Calculated properties

HISS run on beta-gallium sesquioxide (C2/m, no. 12), V_O-Ca_Ga associate, with the O site 3-coordinated by Ga (⟨d⟩ = 1.91 Å) and the Ga site 6-coordinated by O (⟨d⟩ = 2.00 Å), net spin moment 1 μ_B at q = 0, 0 μ_B at q = -1, q = -1 metastable (remark: one charge is never the lowest (negative U); such values missed their lab check) finished: classical (Franck-Condon) emission energy for radiative electron capture at charge 0 = 0.07 eV, vertical photoionisation energy for electron release from charge state -1 = 2.97 eV
HISS run on monoclinic hafnium(IV) oxide (P21/c, no. 14), V_O-W_Hf associate, O site with Hf coordination number 3 and average bond distance 2.08 Å, supercell moment 3 μB for charge -1, 2 μB for charge -2 (remark: the spin is unsure; the host also self-traps holes; such values missed their lab check) finished: vertical PL energy, valence band hole captured by the defect at q = -2 = 4.61 eV
DD-r2SCAN run on alpha-aluminum(III) oxide (R-3c, no. 167), V_O-F_O associate, spin-polarized, total moment 0 μB at charge state +3 and 1 μB at charge state +2, not the lowest-energy structure but a metastable one at charge state +3 (remark: the pair isn't bound at some charges; such values missed their lab check) finished: classical (Franck-Condon) emission energy for radiative electron capture at charge +3 = 4.40 eV, vertical photoionisation energy for electron release from charge state +2 = 7.70 eV, vertical PL energy, valence band hole captured by the defect at q = +2 = 2.45 eV, vertical optical ionization energy, hole to the valence band, initial charge state +3 = 5.75 eV